Crystal, Space group, Case, Theory, Remark, Result
AgPdAl2, Fm-3m, "neutral Al vacancy, 32-atom cell, from the pure elements", PET-MAD-S 1.6 (machine-learned potential), -, formation energy E_f 0.41 eV
pyrite-type palladium diselenide, -, -, LDA, -, density of electronic states g(E) within roughly 0.4 eV on either side of the Fermi level 0.584 states/eV per atom
CsRbF2, R-3m, "(11-20) surface, 6.3 Å film", HSE06@PBE, -, CBM depth below vacuum 0.89 eV
BiSbSTe2, R3m, "sheet, 3 layers", r2SCAN+D3(BJ), doubtful, ionization energy 3.96 eV